{"formula": "gaseous Mo(C2H4)(CO)", "case": "name: carbonyl(ethylene)molybdenum", "xc": "B2GP-PLYP-D3(BJ)//ωB97X-D3(BJ)", "remark": "not checked against measurements; a ground state's spin is unsure; this method's vertical and adiabatic electronic energies are in an impossible order, so at least one is poor", "electron affinity E(optimized neutral) − E(optimized anion) [eV]": 1.12, "anion vertical detachment energy [eV]": 0.95}
{"formula": "Al2O3 on (0001) GaN", "case": "O atom (bonded to 3 Al at 1.73 to 1.86 Å; 3.0 Å from the defect's centre; 2.9 Å into the amorphous Al2O3 from the interface at the Ga face (0001) of GaN) at an O vacancy with added H (charge +1; 0.7 Å into the amorphous Al2O3 from the interface at the Ga face (0001) of GaN) in a stack", "xc": "r²SCAN ΔSCF on HSE06 geometries", "remark": "atoms' shifts narrowly missed their lab check; one small model of the interface; the glass has partly ordered", "O 1s core-level shift with respect to the mean binding energy in the interior of a-Al2O3 without the defect [eV]": -0.06}
{"formula": "bare (0001)-oriented rhenium surface", "case": "ordered monolayer of the amine C12H27N (R-NH2 → RNH2*, R = dodecyl)", "xc": "rev-vdW-DF2", "remark": "this kind of calculation missed its lab check", "SAM packing density with the lowest energy per adsorbate (3.81 vs 4.36 vs 5.08) [molecules/nm²]": 3.81}
{"formula": "zinc-blende GaAs", "sg": "F-43m", "case": "Ga on As's site next to Si on As's site, charge -1, Cs symmetry", "xc": "DFT-r2SCAN", "remark": "the structure may be metastable in r2SCAN", "⟨d(Si–Ga)⟩ (defect Si, 4 neighbors, 64-site cell, 1 k-point) [angstrom]": 2.409, "net μ_spin [μB]": 0}
{"formula": "amorphous indium gallium zinc oxide with an atomic ratio of In:Ga:Zn = 4:1:1", "case": "In atom (bonded to 6 O; 2.76 Å from the defect) at interstitial H (charge -1; as H on metal; nearest metals Ga at 1.6 Å, In at 2.8 Å, In at 3.1 Å, In at 3.3 Å and Ga at 3.3 Å)", "xc": "LAK on r²SCAN geometries", "remark": "such values missed their lab check, which had only other elements; a learned potential made the glass; usually not the lowest form at this charge", "QCC C_Q for In-115 [MHz]": 168}
{"formula": "tetragonal NbAl3", "sg": "I4/mmm", "case": "vacancy-assisted Ru migration, from substitutional Ru on the Al sublattice plus an Al vacancy, the most stable pair having Ru on an Nb site", "xc": "PBEsol on r²SCAN geometries", "remark": "not checked against measurements; the host rearranges differently round the pair and the lone vacancy", "vacancy–solute binding energy, positive for attraction [eV]": -0.10}
{"formula": "amorphous SiO2 surface with 4.1 OH groups per nm²", "case": "band of the O-H stretch of weakly hydrogen-bonded OH bonded to Hf and Si (one mode per cell) at the reacting site after the step O-H* + O-Hf(OH)3* → (O)2Hf(OH)2* + H2O (earlier: HfCl4 binds at O-H and loses Cl as HCl, then H2O replaces the grafted group's Cl with OH, releasing HCl (three times)), 1.5 nm² per periodic cell", "xc": "rev-vdW-DF2", "remark": "one small patch, and a learned potential made the glass; the product may have lower forms", "average bond length for the stretching mode [angstrom]": 0.979}
{"formula": "amorphous In-Ga mixed oxide with a molar In-to-Ga ratio of 1:1", "case": "O atom (bonded to 2 In and 2 Ga; 2.78 Å from the defect) at interstitial H (charge -1; as H on metal; nearest metals Ga at 1.7 Å, In at 1.9 Å, Ga at 2.9 Å, Ga at 3.0 Å and In at 3.5 Å)", "xc": "HSE06 on r²SCAN geometries", "remark": "such values missed their lab check; a learned potential made the glass; usually not the lowest form at this charge", "¹⁷O quadrupolar coupling constant C_Q [MHz]": -2.73}
{"formula": "m-HfO2(-111) fluorinated to 18.3 F per nm²", "case": "top Hf atom (originally bonded to 6 F; already out on the surface, 6.3 Å from its lattice site) carrying 2 OCH3 (the surface has 2 F fewer), rebuilt surface, 1.31 nm² simulation cell", "xc": "r²SCAN+rVV10", "remark": "includes a rearrangement of the surface; the surface has many rebuilt forms, and lower ones may exist; the surface is metastable, as it has a lower form", "Bader partial charge on the hafnium atom [e]": 2.81, "total Bader charge of the ligands [e]": -1.24, "outward displacement Δz of the hafnium atom [angstrom]": -1.27, "shortest surface bond of the Hf atom [angstrom]": 2.10, "remaining back-bond count of the Hf atom to the surface": 2}
{"formula": "the reaction Ni(C2H4)Cl* → NiCl* + C2H4* on Ni(111)", "xc": "harmonic transition-state theory on r²SCAN+rVV10//rev-vdW-DF2", "remark": "the same calculation in rev-vdW-DF2 missed its lab check on barriers", "log10 of the rate constant of the forward reaction in s⁻¹ at 200 °C": 8.1, "log10 of the rate constant of the forward reaction in s⁻¹ at 300 °C": 8.7, "log10 of the rate constant of the forward reaction in s⁻¹ at 400 °C": 9.2, "log10(k_rev/s⁻¹) at 300 °C, per site at unit coverages": 11.6}
{"formula": "V_O carrying 2 extra H atoms near the amorphous SiO2/orthorhombic HfO2(100) interface", "case": "0.7 Å from interface 1, on the orthorhombic HfO2 side", "xc": "DFT-HSE06", "remark": "one site in one model; a metastable level; this method missed its lab check", "CTL (+2/+1) relative to the o-HfO2 VBM [eV]": 5.05, "CTL (+1/0) relative to the o-HfO2 VBM [eV]": 3.67}
{"formula": "the aqueous cleavage of the Si-O bond of Si(OH)2-O in the ring Si(OH)2O(SiH2O)2 (a cluster model of strained SiO2) by H2F3⁻", "case": "3 further explicit waters, etchant at 1 mol/L, associative path", "xc": "LC-ωPBE-D3(BJ)/SMD//B3LYP-D4", "remark": "this method missed its lab check; the change with temperature is unreliable", "log₁₀(k_TST/s⁻¹) per bond (80 °C, [etchant] = 1 M)": 2.8}
{"formula": "a free-standing (0001) film of 7 cation layers cut from wurtzite (P63mc) ZnO", "case": "2×2 cell, with 2 × (OH⁻ added on the positive face and H⁺ added on the negative face), doped with 1 Ga for Zn and 1 N for O per 36 Å² cell, dopants in the outermost cation layer at the polarization's positive face", "xc": "r²SCAN+rVV10", "remark": "not checked against measurements; sensitive to the arrangement of H; the k-mesh can miss a band edge", "ionization energy at the positive polar face [eV]": 5.13, "ionisation energy at the polarisation's negative face [eV]": 4.48, "P+ surface electron affinity [eV]": 4.07, "EA of the negatively polarized surface [eV]": 3.42, "calculated VBM–CBM gap (counting any surface states) [eV]": 1.06}
{"formula": "amorphous In-Ga mixed oxide with a molar In-to-Ga ratio of 1:2", "case": "O atom (bonded to 3 In and 1 Ga at 1.98 to 2.24 Å), quenched structure 6, no defects", "xc": "HSE06 on r²SCAN geometries", "remark": "such values missed their lab check; a learned potential made the glass", "¹⁷O quadrupolar coupling constant C_Q [MHz]": 3.57}
{"formula": "bare (111)-oriented rhodium surface", "case": "ordered monolayer of the phosphonic acid C2H7O3P (R-PO(OH)2 → RPO3H* + ½ H2, R = ethyl), Γ = 3.22 molecules nm⁻², 1/cell", "xc": "optB88-vdW on rev-vdW-DF2 geometries", "remark": "this kind of calculation missed its lab check; such changes were mostly too negative; noisy by about 0.05 eV", "Φ_coated − Φ_uncoated [eV]": -1.45}
{"formula": "S-decorated Si dangling-bond defect (two Si-Si back bonds, one Si-O back bond) close to the Si(001)-HfO2 interface", "case": "in the silicon, 0.5 Å away from interface 1 with HfO2, top (001) face", "xc": "DFT-HSE06", "remark": "one site in one model; the passivant also bonds to other atoms; this method missed its lab check", "isotropic hyperfine coupling constant A_iso of the 33S nucleus with the most spin density, charge state 0 [MHz]": 21.9}
{"formula": "the reaction HI* → H* + I* on Si-terminated TaSi2(10-12) precovered with 6.5 I per nm²", "case": "1.53 nm² cell", "xc": "harmonic transition-state theory on optB88-vdW//rev-vdW-DF2", "remark": "the same calculation in rev-vdW-DF2 missed its lab check on clean surfaces' barriers; the surface itself rearranges; an adsorbed state may be short-lived; the barrier may be too high, as the path starts above the reactants' lowest state; the layer rearranges into a higher form than its reference, and a lower one may exist; the search may have missed a lower arrangement of the layer", "log10 of the rate constant of the forward reaction in s⁻¹ at 200 °C": 0.8, "log10 of the rate constant of the forward reaction in s⁻¹ at 300 °C": 2.8, "log10 of the rate constant of the forward reaction in s⁻¹ at 400 °C": 4.2}
{"formula": "gas-phase protolysis Ta((CH3)3CN)(N(CH3)2)3 + H2O2 → Ta((CH3)3CN)(N(CH3)2)2(OOH) + HN(CH3)2", "xc": "ωB97X-D3(BJ)", "r(Ta–N) of the reacting bond in the first reactant [angstrom]": 2.00, "Mayer's bond order for the reacting tantalum-nitrogen bond in the first-listed reactant": 1.06, "Hirshfeld charge of Ta in the first reactant [e]": 0.67, "H–O interatomic distance for the bond undergoing reaction in the second reactant [angstrom]": 0.97, "MBO(H–O) for the reacting bond in the second reactant": 0.98}
{"formula": "amorphous In-Zn mixed oxide with a molar In-to-Zn ratio of 1:1", "case": "O atom (bonded to 2 In and 1 Zn; to 3 In and 1 Zn without the defect; 3.95 Å from the defect) at an O vacancy with one H 2.0 Å away (charge -1; as H on metal; the missing O was bonded to 3 In and 1 Zn; the metals nearest to the vacant site are Zn at 1.5 Å, In at 2.0 Å, In at 2.3 Å, In at 2.8 Å and In at 3.0 Å)", "xc": "LAK on r²SCAN geometries", "remark": "such values missed their lab check; a learned potential made the glass; it may ionize in a larger cell; metals trap two of the electrons, and in HSE06 such forms are almost never as stable as charge +1", "¹⁷O quadrupolar coupling constant C_Q [MHz]": 4.45}
{"formula": "cubic CoAl", "sg": "Pm-3m", "case": "freestanding 1.91-nm-diameter nanowire oriented along the [110] direction, longitudinal transport at 300 K, one 102-atom Al51Co51 unit per period", "xc": "r²SCAN on rescaled PBEsol geometries", "remark": "not checked against measurements; the k-mesh may miscount a channel", "ballistic conductance at E − EF = -0.2 eV [G₀]": 13.8, "ballistic conductance at E − EF = -0.1 eV [G₀]": 12.7, "ballistic conductance at E − EF = +0.1 eV [G₀]": 10.9, "ballistic conductance at E − EF = +0.2 eV [G₀]": 11.3}
{"formula": "transition state of the gas-phase reaction Hf(MeCp)2(CH3)2 + Si(OH)(CH3)(OSiH3)2 → Hf(OSi(CH3)(OSiH3)2)(MeCp)(CH3)2 + MeCpH", "case": "singlet path; second reactant: a molecular model of a silanol beside a methyl; surface modeled: a low-k organosilicate; MeCpH: 1-methylcyclopentadiene", "xc": "ωB97X-D3(BJ)", "bond-breaking Hf···C distance [angstrom]": 2.62, "breaking-bond Hf-C MBO": 0.67, "bond-breaking H···O distance [angstrom]": 1.24, "breaking-bond H-O MBO": 0.34, "length of the developing hafnium–oxygen bond [angstrom]": 2.14, "Mayer bond order of the incipient Hf···O bond": 0.52}
{"formula": "gas-phase reaction SiH3N(CH3)2 + CH3CH2OH → SiH3OCH2CH3 + HN(CH3)2", "xc": "PBE0-D3(BJ)//ωB97X-D3(BJ)", "remark": "the same calculation in ωB97M-V missed its lab check on activation energies", "activation enthalpy at 298 K relative to the separated reactants on the singlet surface [kJ/mol]": 43.8}
{"formula": "hexagonal MoC", "sg": "P-6m2", "case": "vacancy-assisted Zn migration, C-substitutional, in a pair with V_C, rich limits at Δμi = 0 or zero vacancy formation energy, whichever is reached first, without other compounds", "xc": "optB86b-vdW on r²SCAN geometries", "remark": "the same calculation in r2SCAN missed its lab check; diffusion in real samples may be far faster", "diffusion activation energy at the equilibrium vacancy concentration under Mo-rich conditions [eV]": 3.35, "diffusion activation energy at the equilibrium vacancy concentration under C-rich conditions [eV]": 3.80}
{"formula": "wurtzite GaN", "sg": "P63mc", "case": "Cd on Ga's site next to O on N's site, charge 0, atom: O with 3 Ga at 1.95 to 1.97 Å and 1 Cd at 2.28 Å, part of the defect", "xc": "DFT-r2SCAN", "O Bader charge q (ground state) [e]": -1.31}
{"formula": "bare (111)-oriented iridium surface", "case": "O atom (in CO; bonded to C) of the adsorbed product of the step CCTBA → CO* + C11H10Co2O5* (CCTBA dissociates at its Co-C bond), coverage 0.98 × 10¹⁴ cm⁻²", "xc": "PBEsol ΔSCF on r²SCAN+rVV10 geometries", "remark": "not checked against measurements; the product may have lower forms", "ΔEB(O 1s) + Φ(adsorbate-free surface), relative to gaseous Co2(CO)6(HC≡CtBu), O bonded to C [eV]": -3.70}
{"formula": "H_i in a-Ga2O3", "case": "number of atoms: 180, sample index: 3", "xc": "HSE06 + transition-state theory with r²SCAN prefactors", "remark": "a learned potential made the glass; the activation energy is too high, to judge by measurements", "log10 diffusion coefficient (cm²/s) of the defect with charge +1 at T = 100 °C": -14.4, "log10 diffusion coefficient (cm²/s) of the defect with charge +1 at T = 200 °C": -11.8, "log10 diffusion coefficient (cm²/s) of the defect with charge +1 at T = 300 °C": -10.2, "log10 diffusion coefficient (cm²/s) of the defect with charge +1 at T = 400 °C": -9.1}
{"formula": "SiO2/Si(001) (model 2)", "case": "Si dangling bond (backed by three Si, a model of the Pb1 centre) with added H near the interface, located in Si, interface 2 at a distance of 1.1 Å", "xc": "DFT-r2SCAN", "remark": "one site in one model; a lower structure may be missing; the same calculation in HSE06 missed its lab check", "energy of passivation with H2 molecules as the source or sink of atoms (EF midway between the Si VBM and CBM, negative if exothermic) [eV]": -0.99}
{"formula": "C substituting for Si at the (011) twin boundary in C54 TiSi2", "case": "substituting for Si 1.1 Å from the boundary plane, one solute atom per 1.13 nm², with a the shortest axis and c the longest", "xc": "DFT-r2SCAN", "remark": "not checked against measurements", "segregation energy from its most stable form, off the lattice sites beside an empty Si site, in bulk TiSi2 (negative if bound) [eV]": -0.54}
{"formula": "Mo", "sg": "Im-3m", "case": "ordered substitutional alloy with S occupying 1/16 of the Mo sites, Mo15S (P4mm), uncharged cell, stretched in the [100] direction with all other strains free to relax", "xc": "DFT-r2SCAN", "remark": "the cell distorts with no load, and only one orientation of that was followed", "ε_trans along [010] at ε_axial = +15% [%]": -3.5, "ε_trans along [010] at ε_axial = +17.5% [%]": -4.1, "ε_trans along [010] at ε_axial = +20% [%]": -4.9}
{"formula": "a regular As-As bond with added N near the interface of Al2O3 on As-terminated In0.5Ga0.5As(001)", "case": "1.2 Å into the In0.5Ga0.5As from interface 1, the upper As-terminated (001) face of In0.5Ga0.5As against Al2O3", "xc": "DFT-r2SCAN", "remark": "one site in one model; a metastable level in HSE06; includes a wider rearrangement of the stack; the same calculation in HSE06 missed its lab check", "+1/0 trap level above the In0.5Ga0.5As valence band edge [eV]": 0.01}
{"formula": "the reaction W(CH3)6* → W(CH3)5* + CH3* on Si-terminated tetragonal WSi2(112) precovered with 6.4 Cl per nm²", "case": "1.24 nm² cell", "xc": "optB88-vdW//rev-vdW-DF2", "remark": "the same calculation in rev-vdW-DF2 missed its lab check on clean surfaces' barriers; the layer has a lower arrangement that the search missed; the surface itself rearranges; the layer rearranges into a higher form than its reference, and a lower one may exist; may include a further rebuilding of the surface; any barrier to entering the layer is left out; no saddle, as the path falls straight to the products; further bonds break past the saddle", "apparent activation energy along the proposed path, relative to the reactant in the gas phase [eV]": -0.60}
{"formula": "(Ba, Zr) co-substituted perovskite SrTiO3 (2 Ba on Sr sites and 2 Zr on Ti sites per 8 formula units)", "case": "one special quasirandom structure, stress-free, SG Cc, pseudocubic axes a ≤ b ≤ c, single domain, 0 K, clamped", "xc": "DFT (LDA)", "remark": "the same calculation in r2SCAN+rVV10 missed its lab check; the cell is polar, so this may be a frozen ferroelectric's response; omits the quantum motion that keeps real SrTiO3 non-polar", "avg. static dielectric constant κ": 83.0, "static κ along the a axis": 97.3, "static dielectric tensor component εbb": 97.3, "static dielectric constant along c": 54.4}